{"formula": "TiSi4C5", "sg": "I-4, no. 82", "case": "+1.2% biaxial strain in the (001) plane", "xc": "PET-MAD-S 1.6 (machine-learned potential)", "strain energy per atom [meV atom⁻¹]": 3.077, "average in-plane stress (tensile positive) [GPa]": 3.814}
{"formula": "Ti4Si3GeTe4", "sg": "I-42m, no. 121", "xc": "OFR2", "remark": "doubtful: it relaxed to a cell whose proportions differ from the given one's by over 8%", "density of states within about 0.4 eV of the Fermi energy [states/eV per atom]": 0.329}
{"formula": "ScCu2NiB", "sg": "P4/mmm, no. 123", "xc": "r²SCAN", "atomic volume [Å^3/atom]": 12.4}
{"formula": "Sr2GeO4", "sg": "I4/mmm, no. 139", "case": "+1.5% biaxial strain in the (001) plane, other dimensions held", "xc": "r²SCAN", "strain energy per atom [meV atom⁻¹]": 4.692, "average in-plane stress (tensile positive) [GPa]": 4.093}
{"formula": "Pt2AuIn", "sg": "P4/mmm", "xc": "LDA", "atomic volume [Å^3/atom]": 16.2}
{"formula": "IrCd2", "sg": "Fm-3m", "xc": "PET-OMAD-S (machine-learned potential)", "atomic volume [Å^3/atom]": 20.7}
{"formula": "Rb2SnCd2Te4", "sg": "C2/m", "xc": "MS0", "formation energy from the elements [eV/atom]": -0.67}
{"formula": "In3GaAlSb5", "sg": "Imm2, no. 44", "xc": "r²SCAN", "atomic volume [Å^3/atom]": 32.7}
{"formula": "Ba2SrCaO8", "sg": "Immm, no. 71", "xc": "WC", "electron effective mass [m₀]": 0.64}
{"formula": "Ba2Mg3Zn", "sg": "R-3m", "xc": "HSE", "density of states within about 0.2 eV of the Fermi energy [states/eV per atom]": 0.948}
{"formula": "BaPtZn2Sn", "sg": "I4mm, no. 107", "xc": "GGA-PBEsol", "remark": "without LO-TO splitting", "ω_max(Γ) [cm^-1]": 172}
{"formula": "FeRu2Al", "sg": "R-3m, no. 166", "xc": "PBEsol+SOC", "total magnetic moment per atom [μB/atom]": 0.00}